Computed values

Formula  Case  Theory  Remark  Result
amorphous In-Ga oxide (In:Ga = 2:1)  O atom (bonded to 2 In and 1 Ga; 3.30 Å from the defect) at interstitial H (charge +1; as a hydroxyl; nearest metals Ga at 2.4 Å, In at 2.6 Å, Ga at 2.8 Å, Ga at 2.9 Å and In at 3.0 Å)  r²SCAN  such values missed their lab check; a learned potential made the glass  quadrupole coupling C_Q of ¹⁷O 4.25 MHz; field-gradient asymmetry η 0.14
intermediate in the aqueous cleavage of the Ge-Ge bond of GeH2(OH)-GeH3 (a cluster model of germanium) by HF2⁻ with NH4⁺  3 further explicit waters, etchant at 1 mol/L, its parts already together, direct path with no adduct; at this point: with the bond broken and a new group on the center  B3LYP-D4/C-PCM  -  Ge-Ge distance (bond to the leaving group) 4.381 Å; Ge-F distance (new bond) 1.815 Å; angle between the new bond and the bond to the leaving group 93 degrees
a-GaZnO (Ga:Zn = 2:1)  Ga atom (bonded to 5 O; 3.50 Å from the defect) at an O vacancy (charge 0; the missing O was bonded to 2 Ga and 1 Zn; nearest metals Ga at 1.4 Å, Zn at 1.7 Å, Ga at 1.8 Å, Zn at 3.3 Å and Ga at 3.5 Å)  r²SCAN  not checked against measurements; a learned potential made the glass; with the core hole its sign may differ  initial-state Ga 1s binding-energy shift (relative to its element's mean in the defect-free film) -0.10 eV; initial-state Ga 1s binding-energy shift (relative to the same atom without the defect) -0.07 eV
Ge–O cleavage reaction GeF3–OSi(OH)3 + H2O2 in water (germanium silicate cluster model, O–O bond unbroken)  3 further explicit waters, etchant at 1 mol/L, associative path  PBE0-D3(BJ)/SMD//B3LYP-D4  this method missed its lab check; no saddle was found, so a constrained structure stands in for it  Gibbs energy of the first transition state relative to the separated reactants (Ge-O forms, 25 °C) 14.6 kJ/mol